1. MoOCl4(ads) → MoCl4(ads) + O(ads) on Mo(110) at a H precoverage of 5.3 nm⁻², in-plane cell area 1.12 nm²: rev-vdW-DF2 (remark: the saddle has no imaginary mode on a rigid slab) Mo-O bond length in the transition state (breaking bond) 2.60 Å, Bader charge on the adsorbate in the transition state (net) -2.18 e, ZPE difference between transition state and initial state 0.00 eV